With PBEsol ΔSCF on r2SCAN+rVV10 geometries, we obtain for a Si atom (in C3H9O3Si; bonded to 3 O, and to O of the surface) of the adsorbed product of the step O-H* + SiPh(OMe)3 → O-Si(OMe)3* + C6H6 on OH-terminated amorphous SiO2 (4.1 OH nm⁻²) (coverage 0.69 per nm²) (remark: not checked against measurements; one small patch, and a learned potential made the glass; the surface is metastable, as it has a lower form; the product may have lower forms) a core-level Si 2p3/2 binding-energy shift (relative to Si bonded to 3 O and C in gaseous SiPh(OMe)3) of 1.03 eV.